Simulation summary

We ran r2SCAN+rVV10//rev-vdW-DF2 on AlI2* ⟶ AlI* + I* at the Al-terminated (110) facet of γ-phase TiAl (remark: this method puts whole depositions too far uphill; the slab's lower magnetic state isn't used) and found that its ΔE_rxn (species adsorbed separately) is 0.19 eV. We ran scalar-relativistic r2SCAN on an isolated pair of neutral Au and Tl atoms (lowest electronic state found, spin-unrestricted) and found that its expectation value of the total spin-squared operator S² at r = 1.6 Å is 0.00, its expectation value of the total spin-squared operator S² at r = 1.8 Å is 0.00, its expectation value of the total spin-squared operator S² at r = 2 Å is 0.00, its expectation value of the total spin-squared operator S² at r = 2.2 Å is 0.00 and its expectation value of the total spin-squared operator S² at r = 2.4 Å is 0.00. We ran r2SCAN+rVV10 on a freestanding (001)-oriented brookite (Pbca) TiO2 film 6 cation layers thick (hkl in the 9.2 × 5.4 × 5.1 Å cell setting, NH-for-O substitution at 2 per 50 Å² on each face) (remark: not checked against measurements; sensitive to the arrangement of H) and found that its size of the vacuum-level shift from one face to the other is 0.01 eV and its ionization energy shift with respect to the bare film (referenced to the bulk band edge, average of both faces) is -0.72 eV. When cleavage on the (10-10) plane of ZnO (P63mc) (wurtzite structure) is calculated with r2SCAN (remark: this method missed its lab check; leaves out plastic flow and lattice trapping), the minimum Griffith mode-I fracture toughness over crack-front directions is 0.54 MPa m^0.5 and the Griffith K_Ic for the toughest crack-front direction is 0.56 MPa m^0.5. We ran ωB97M-V//ωB97X-D3(BJ) on gaseous CF3CCF2 (remark: not checked against measurements) and found that its adiabatic ionization energy (AIE) including structural rearrangement of the cation is 7.62 eV. When an O atom (in C6H15O3Si; bonded to C and Si; accepting an H bond from O) of reacted Si(OEt)4 (split into C6H15O3Si (on O) and C2H5O (on Si)) on dried a-SiO2 slab with a free OH coverage of 1.4 nm⁻² and strained Si exposed at the surface (at a coverage of 0.69/nm²) is calculated with r2SCAN on r2SCAN+rVV10 geometries (remark: one small patch, and a learned potential made the glass; the surface is metastable, as it has a lower form; other products may be lower), the ground-state partial charge on O from Bader analysis is -1.40 e, the final-state Bader charge of O, including the core-hole charge is -0.80 e and the number of electrons gained by the adsorbate on core-hole formation from Bader analysis, which overestimates the charge transfer is 0.11. We ran r2SCAN on an O atom (bonded to 1 In and 3 Ga; to 1 In and 2 Ga without the defect; 3.07 Å from the defect) at an O vacancy holding two H (charge +2; as one H on metal and a hydroxyl; the missing O was bonded to 3 Ga; nearest metals Ga at 2.0 Å, Ga at 2.2 Å, Ga at 2.6 Å, Ga at 3.2 Å and Ga at 3.4 Å) in In-Ga-O in the amorphous phase (In:Ga at. ratio 1:5) (remark: not checked against measurements; a learned potential made the glass; without the cell's charged background, about 0.2 eV higher per unit of positive charge; with the core hole its sign may differ) and found that its ΔE_B(O 1s, initial state) with respect to the pristine-film O average is 0.22 eV and its O 1s BE shift (initial state only, same atom, defective minus pristine) is 0.54 eV. We ran B2GP-PLYP-D3(BJ)//ωB97X-D3(BJ) on the gas-phase electron–AlCl2(OH) collision process yielding the AlCl(OH)⁺ fragment ion, a neutral Cl atom and 2 free electrons (remark: not checked against measurements) and found that its 0 K thermochemical limit for the reaction is 12.49 eV. We ran r2SCAN-D4//ωB97X-D3(BJ) on the gas-phase ion-pair formation e⁻ + GeBr → Ge⁺ + Br⁻ + e⁻ (remark: not checked against measurements) and found that its 0 K thermochemical limit for the reaction is 8.28 eV. We ran r2SCAN on an O atom (bonded to 2 In and 2 Ga; 3.73 Å from the defect) at interstitial H (charge +1; as a hydroxyl; nearest metals Ga at 2.4 Å, Ga at 2.4 Å, Ga at 2.7 Å, Ga at 2.8 Å and Ga at 3.0 Å) in amorphous In-Ga oxide (In:Ga = 1:2) (remark: not checked against measurements; a learned potential made the glass; includes a lasting rearrangement of the glass; without the cell's charged background, about 0.2 eV higher per unit of positive charge; with the core hole its sign may differ) and found that its ΔE_B(O 1s, initial state) with respect to the pristine-film O average is -0.08 eV and its O 1s BE shift (initial state only, same atom, defective minus pristine) is -0.06 eV. We ran HSE06 on r2SCAN+rVV10 geometries on substitutionally doped TiO2 (α-PbO2 prototype, 8 formula units) with Ca occupying 1 of the Ti sites and F occupying 2 of the O sites (most stable configuration found, fully relaxed cell, P1 symmetry) (remark: not checked against measurements; the α-PbO2-type cell's phonons weren't tested) and found that its calculated VBM–CBM gap is 4.4 eV. When a pseudomorphic Rh overlayer on Cu(111) (overlayer coverage Θ = 1 monolayer) is calculated with r2SCAN+rVV10, the vacuum level relative to the Fermi level is 5.59 eV, the shortest distance between the first layer and substrate Cu atoms is 2.61 Å, the QTAIM (Bader) charge per atom of the first layer is -0.11 e, the magnitude of the Hirshfeld spin moment per top-layer atom is 0.65 μB and the d-band center (ε_d) of the topmost layer relative to E_F is -2.09 eV. We ran PBEsol on HSE06 geometries on Hf-site Ti (Ti_Hf) in monoclinic HfO2 (P2_1/c, #14) (charge +1, spin 1/2, about C1 symmetry, nucleus: Hf with 7 O at 2.03 to 2.27 Å, 2.27 Å from the atom with the most spin) and found that its spin-up minus spin-down electron count in the atom's Voronoi cell is -0.008 electrons. We ran PBEsol on Co at the Σ7 (21-30)[0001] symmetric tilt grain boundary in hcp Ru (replacing Ru, 1.64 solute atoms per nm²) (remark: the functionals differ on the solute's moment) and found that its Co impurity moment is 0.92 μB. When gaseous GaClI2 (name: chlorodiiodogallium) is calculated with ωB97X-D3(BJ), the harmonic wave number ν̃ of vibration 1 of 6 in order of increasing energy is 66 1/cm, the harmonic wave number ν̃ of vibration 2 of 6 in order of increasing energy is 99 1/cm, the harmonic wave number ν̃ of vibration 3 of 6 in order of increasing energy is 112 1/cm, the harmonic wave number ν̃ of vibration 4 of 6 in order of increasing energy is 213 1/cm, the harmonic wave number ν̃ of vibration 5 of 6 in order of increasing energy is 321 1/cm and the harmonic wave number ν̃ of vibration 6 of 6 in order of increasing energy is 448 1/cm. We ran ωB97M-V//ωB97X-D3(BJ) on gaseous MoCl3(OiPr) (name: trichloro(isopropoxo)molybdenum) and found that its energy of the relaxed cation relative to the cation at the neutral geometry is -0.41 eV and its ΔE_relax (anion, neutral geometry → anion geometry) is -0.98 eV.